DFT-PBEsol run on hydroxyl-terminated α-Al₂O₃(0001) (15.3 μ-OH/nm²), band of the O-H stretch of hydrogen-bonded OH bonded to two Al and Ru (the lower in wavenumber of 2 such; one mode per cell) at the reacting site after the step O-H* + RuCp2 → O-Ru(C5H5)* + CpH, lateral cell size 1.4 nm² (remark: such values missed their lab check in r2SCAN+rVV10; the product may have lower forms) finished: harmonic vibrational wavenumber ν̃ = 3317 cm⁻¹